Computed values

Q: What does CCSD(T)//ωB97X-D3(BJ) give for the gas-phase dissociative electron attachment e⁻ + ZrCl(NMe2) → Zr(NMe2)⁻ + Cl (remark: not checked against measurements; a ground state's spin is unsure)?
A: The thermodynamic threshold energy at 0 K is 4.66 eV.

Task: estimate the DD-PBE0 on HSE06 geometries result for the carbon-hydrogen pair (C_O–H_i) in m-ZrO2 (net charge 0, electron spin 1/2, host O site with 3 bonds to Zr averaging 2.09 Å, symmetry close to C1) (remark: this charge is never the stable one).
Answer: net spin magnetization summed over all C sites 0.68 electrons, net spin magnetization summed over all H sites 0.06 electrons, net spin magnetization summed over all O sites 0.18 electrons and net spin magnetization summed over all Zr sites 0.08 electrons

Task: estimate the detailed balance with unit sticking on optB88-vdW//rev-vdW-DF2 result for Zn(C2H5)F adsorbed on W(110) (remark: the same calculation in rev-vdW-DF2 missed its lab check on binding energies; an adsorbate has partly split).
Answer: desorption rate constant at 200 °C, log10(k/s⁻¹) -6.2, desorption rate constant at 300 °C, log10(k/s⁻¹) -2.4 and desorption rate constant at 400 °C, log10(k/s⁻¹) 0.3

Q: What does HSE06-D3//r2SCAN+rVV10 give for CF2 adsorbed on bare bixbyite Y2O3(111) (coverage 0.52 per nm², reacted: split into CO (with O from the surface, on Y) and 2 × F (on Y), 2 C-F bonds opened) (remark: not checked against measurements; other products may be lower)?
A: The reaction energy for chemisorption from the gas, with reaction at the surface (negative = exothermic) is -5.70 eV.

Task: estimate the DFT (r2SCAN) result for a Zn atom (bonded to 4 O; 3.31 Å from the defect) at an O vacancy holding one H (charge -1; as H on metal; the missing O was bonded to 1 In, 1 Ga and 2 Zn; nearest metals Zn at 1.6 Å, Zn at 1.9 Å, Ga at 2.2 Å, In at 2.6 Å and Ga at 3.0 Å) in amorphous InGaZnO4 (cooled at 3 K/ps) (remark: not checked against measurements; a learned potential made the glass; metals trap two of the electrons, and in HSE06 such forms are almost never as stable as charge +1; without the cell's charged background, about 0.2 eV higher per unit of positive charge; with the core hole its sign may differ).
Answer: initial-state Zn 1s binding energy relative to the average for zinc in the defect-free film 0.34 eV and initial-state Zn 1s core-level binding energy shift relative to the same atom in the defect-free structure 0.15 eV

Q: What does r2SCAN ΔSCF on r2SCAN+rVV10 geometries give for a surface Rh atom (bonded to 9 Rh, and to O of the adsorbate; 0.1 Å above the adsorbate-free surface's top heavy atom; one of 3 alike) beside the adsorbed product of the step OH* → O* + H* (earlier: OH is adsorbed alone) on Rh(111) (clean surface) (at a coverage of 1.01/nm²) (remark: the product may have lower forms)?
A: The Rh 3d5/2 core-electron binding energy (CEBE) from EF on a scale anchored to one measured line is 307.12 eV, the Rh 3d5/2 relative binding energy (substrate line set to zero) is -0.10 eV, the Rh 3d5/2 initial-state shift vs. the substrate line is -0.17 eV and the ΔBE_final(Rh 3d5/2) vs. substrate peak is 0.07 eV.

Task: estimate the ωB97M-V//ωB97X-D3(BJ) result for the dissociation of BH3(AsH3)⁺ into BH3⁺ and AsH3 in the gas phase (remark: not checked against measurements).
Answer: ΔE_diss(0 K) 2.95 eV

Task: estimate the rev-vdW-DF2//r2SCAN+rVV10 result for the reaction Ru(tmm)(CO)3 → C7H5O3Ru* + H* (by C-H scission; Ru(tmm)(CO)3 = tricarbonyl(trimethylenemethane)ruthenium) at a full inhibitor layer of pivalic acid (bound by tBuCOOH → C5H9O2* + ½ H2; 3.8 per nm²) on bare Ru(0001) (1.57 nm² cell) (remark: not checked against measurements; the inhibitors move aside, over an unknown barrier; the top may be a constrained point on the way into the layer).
Answer: saddle-point energy relative to the isolated reactants 1.40 eV and transition-state destabilization by the inhibitor (positive if raised), inhibited minus uninhibited surface at their respective best sites 4.43 eV

Task: estimate the binary-encounter-Bethe (BEB) theory on Hartree-Fock orbitals with an ωB97M-V threshold result for gaseous Mg(OMe)2 (name: dimethoxomagnesium) (remark: not checked against measurements).
Answer: total electron ionization cross section at 70 eV 11.7 Å², total electron ionization cross section at 100 eV 11.6 Å², total electron ionization cross section at 200 eV 9.36 Å², total electron ionization cross section at 500 eV 5.58 Å² and total electron ionization cross section at 1000 eV 3.40 Å²

Task: estimate the HSE06 on r2SCAN geometries result for an O atom (bonded to 2 Ga and 2 Zn; 3.08 Å from the defect) at an O vacancy holding one H (charge +1; as H on metal; the missing O was bonded to 1 Ga and 3 Zn; nearest metals Zn at 1.5 Å, Zn at 2.1 Å, Zn at 2.1 Å, Ga at 2.4 Å and Zn at 3.4 Å) in a-GaZnO (Ga:Zn = 1:5) (remark: such values missed their lab check; a learned potential made the glass; the sign means little, as η is near 1).
Answer: ¹⁷O quadrupolar coupling constant C_Q -2.70 MHz

Q: What does ωB97M-V/C-PCM//B3LYP-D4 give for Si-Cl scission by HF2⁻ (aq., Si(SiH3)3-Cl cluster for post-halogen-etch Si) (3 added explicit waters, c(etchant) = 1 mol/L, associative path instead of the lowest path located) (remark: this method missed its lab check; rough, as a constrained structure stands in for a saddle)?
A: The Δ‡G at 25 °C (greatest increase from the reactants or any preceding local minimum) is 56.7 kJ mol⁻¹.

Q: What does DFT-PBEsol give for cobalt substituting for tungsten (Co_W) in tetragonal WSi2 (space group No. 139) (remark: not checked against measurements; it's magnetic in only some functionals)?
A: The E_f − E_f,min for Co sites, W-rich limit bounded by zero native defect formation energy is 3.40 eV, the E_f − E_f,min for Co sites, Si-rich limit bounded by zero native defect formation energy is 0.00 eV and the formation energy relative to the most stable Co site, at the midpoint of the chemical potential range is 0.00 eV.